Simulation summary

We ran r²SCAN on La8Co2In3 in Pmn21 and found that its electrons per atom (filled shells, In 5s) is 1.2, its band centre from the Fermi level (filled shells, In 5s) is -5.38 eV, its electrons per atom (filled shells, In 5p) is 2.2 and its band centre from the Fermi level (filled shells, In 5p) is -1.33 eV.

We ran r²SCAN on H2LaNpO6 in P-1 and found that its electrons per atom (filled shells, Np 5f) is 3.5, its band centre from the valence band top (filled shells, Np 5f) is -1.97 eV, its electrons per atom (filled shells, O 2p) is 4.6, its band centre from the valence band top (filled shells, O 2p) is -2.21 eV, its electrons per atom (filled shells, H 1s) is 0.3 and its band centre from the valence band top (filled shells, H 1s) is -5.22 eV.

When K2Se3Ti in C2/c is calculated with r2SCAN+rVV10, the electrons per atom (filled shells, K 3p) is 6.0, the band centre from the valence band top (filled shells, K 3p) is -13.65 eV, the electrons per atom (filled shells, Ti 3d) is 2.7, the band centre from the valence band top (filled shells, Ti 3d) is -2.18 eV, the electrons per atom (filled shells, Se 4p) is 4.9 and the band centre from the valence band top (filled shells, Se 4p) is -1.92 eV.

We ran r2SCAN+U on BNi3O5 in Pbam and found that its electrons per atom (filled shells, Ni 3d) is 8.2, its band centre from the Fermi level (filled shells, Ni 3d) is -3.21 eV, its electrons per atom (filled shells, B 2p) is 1.0, its band centre from the Fermi level (filled shells, B 2p) is -5.76 eV, its electrons per atom (filled shells, O 2p) is 5.1 and its band centre from the Fermi level (filled shells, O 2p) is -4.01 eV.